DFT results

Ge4SSe2Te (Pm)
functional: rev-vdW-DF2
directional harmonic mean hole mass ⟨1/mh*⟩⁻¹: 0.323 m0

Pb₃HfTi₂O₉ (Pmm2)
functional: PBE
remark: doubtful
directional harmonic mean hole mass ⟨1/mh*⟩⁻¹: 0.555 m0

GaAl₂InO₆ (R3), +2.25% shear deformation between [1-100] and [0001]
functional: PBEsol
remark: doubtful
directional harmonic mean hole mass ⟨1/mh*⟩⁻¹: 1.798 m0

ordered Mg₀.₅Zn₀.₅O (P3m1)
functional: PBE+D3
directional harmonic mean hole mass ⟨1/mh*⟩⁻¹: 1.061 m0

YSc₂In₃N₆ (P3m1), -1% isotropic strain within the (0001) plane
functional: PBEsol
directional harmonic mean hole mass ⟨1/mh*⟩⁻¹: 0.428 m0
strain energy Es: 3.389 meV atom⁻¹
mean in-plane stress (negative in compression): -4.268 GPa

MgPbO2 (P4mm)
functional: LDA
remark: doubtful
directional harmonic mean hole mass ⟨1/mh*⟩⁻¹: 0.976 m0

ordered MoSe₀.₅Te₁.₅ (P3m1), +2.4% isotropic strain within the (0001) plane
functional: rev-vdW-DF2
remark: doubtful: the gap is so narrow that the bands may be inverted
directional harmonic mean hole mass ⟨1/mh*⟩⁻¹: 1.192 m0

GeSi₂ (I-4m2), uniaxial [001] strain of +2%, laterally clamped
functional: PBE
directional harmonic mean hole mass ⟨1/mh*⟩⁻¹: 0.157 m0